According to r2SCAN+rVV10, Cu(111) under a methylated silica monolayer that faces it with 2 metal-bound oxygens and 2 hydroxyl groups per Si8O12 cell (a stand-in for low-k material) (remark: not checked against measurements; an idealized interface) has an energy gained as the hydroxylated monolayer bonds to the metal and releases H2 (positive if favorable) of 0.319 J/m².

At the r2SCAN+rVV10 level, Rh(111) under a methylated silica monolayer that faces it with 4 metal-bound oxygens per Si8O12 cell (a stand-in for low-k material) (remark: not checked against measurements; an idealized interface; one of the cells came out magnetic) shows an energy gained as the hydroxylated monolayer bonds to the metal and releases H2 (positive if favorable) of 0.246 J/m².